- bare W(110) versus amorphous Si3N4 with 4.3 NH2 and 4.3 NH per nm², initial uptake of tetrakis(dimethylamido)hafnium after the inhibitor 3-hexyne (100 Pa; a layer with a one-molecule gap in each cell wherever it stays), precursor at 10 Pa: transition-state theory on r2SCAN+rVV10 (no better than guessing on published processes) (remark: this method missed its lab check on sticking probabilities; first steps on ideal surfaces, not a film's selectivity; one patch of a glass that a learned potential made; the slab has a lower form; this approach missed its lab check on selectivity; uptake on W(110) is rough) log10 uptake rate on W(110) minus log10 uptake rate on Si3N4 at 150 °C -6.6, log10 uptake rate on W(110) minus log10 uptake rate on Si3N4 at 250 °C -5.7, log10 uptake rate on W(110) minus log10 uptake rate on Si3N4 at 350 °C -4.9